Computed values

formula & space group & system & method & remark & energy of substitution [eV] \\
\hline
full-Heusler MnCo$_2$Ge & - & Au$_\text{Ge}$ center, substitution level 1/8 & r²SCAN & - & 2.10 \\
Sc$_2$GeTe & R-3m & As$_\text{Te}$ center, substitution level 1/7 & HSE & - & 0.49 \\
Y$_4$SiSb$_2$ & I-42d & Lu$_\text{Y}$ center, substitution level 1/16 & GGA-PBEsol & - & 0.29 \\
stannite Cu2HgSnSe4 & I-42m & Pt substituting for Sn, 1 in 4 & HSE & doubtful: it includes the strain energy of another functional's geometry & 2.31 \\
Ti$_3$Sn & Pm-3m & La$_\text{Ti}$ center, substitution level 1/24 & BEEF-vdW & - & 1.11 \\
LaYRh$_2$Ge$_4$ & C2/m & Sn$_\text{Ge}$ center (site 2 of 3), substitution level 1/16 & r²SCAN & - & 0.45 \\
BeTe & F-43m & S substituting for Te, 1 in 27 & GGA-PBEsol & - & -0.93 \\
Ba$_2$Pt$_3$ZnSi$_4$ & C222 & La$_\text{Ba}$ center, substitution level 1/6 & BEEF-vdW & doubtful: it includes the strain energy of another functional's geometry & -1.34 \\
HgZnS$_2$ & P-4m2 & Cd$_\text{Hg}$ center, substitution level 1/8 & PET-OMat-S (machine-learned potential) & - & -1.05 \\
Ir$_3$Ni$_5$Si$_8$ & Cm & Pd$_\text{Ir}$ center (6-fold site), substitution level 1/6 & r2SCAN+SOC & doubtful: it includes the strain energy of another functional's geometry & 0.67 \\
Ta3WCo8 & P3m1 & Nb substituting for Ta (next to 12 Co, 1 Ta and 3 W), 1 in 9 & HSE & - & 0.27 \\
ZnSiO$_3$ & Ibam & Sb$_\text{Si}$ center, substitution level 1/12 & r²SCAN & - & 5.82 \\
B2 CoAl & Pm-3m & Ge$_\text{Co}$ center, substitution level 1/16 & MACE-MPA-0 (machine-learned potential) & - & 2.41 \\
tetradymite-type Sb2SeTe2 & R-3m & Fe substituting for Sb, 1 in 14 & r²SCAN & doubtful: it includes the strain energy of another functional's geometry & 0.40 \\
Sr$_2$AlNbO$_6$ & Fm-3m & Zn$_\text{Al}$ center, substitution level 1/4 & r2SCAN+D3(BJ) & doubtful: it includes the strain energy of another functional's geometry & 6.61 \\
Heusler MnCo$_2$Si & Fm-3m & As$_\text{Mn}$ center, substitution level 1/8 & HSE & doubtful: it includes the strain energy of another functional's geometry & 0.58 \\
BaIrO3 & C2/c & Sc substituting for Ba (10-fold site), 1 in 6 & TM & doubtful: it includes the strain energy of another functional's geometry & -0.02 \\
PtPd9Ag2 & P4/mmm & Mg substituting for Ag, 1 in 4 & HSE & - & -2.34 \\
CaAl$_2$B$_2$O$_7$ & R32 & Ga$_\text{Al}$ center, substitution level 1/8 & r²SCAN & - & 3.18 \\
RhCo$_8$S$_8$ & I4/mmm & Sn$_\text{Co}$ center, substitution level 1/16 & GGA-PBEsol & - & 3.43 \\
ZnGeAs$_2$ & P-4m2 & Bi$_\text{Ge}$ center, substitution level 1/8 & DFT-LDA & doubtful: it includes the strain energy of another functional's geometry & 1.00 \\
ZrTiPd & P4/nmm & Hf$_\text{Zr}$ center, substitution level 1/8 & GGA-PBEsol & - & -0.07 \\
Mg$_2$Ge & P31m & Pb$_\text{Mg}$ center (4-fold site), substitution level 1/18 & GGA-PBEsol & - & 1.36 \\
CdGa$_2$O$_4$ & Ama2 & F$_\text{O}$ center (site 1 of 3), substitution level 1/24 & r2SCAN+D3(BJ) & - & -0.10 \\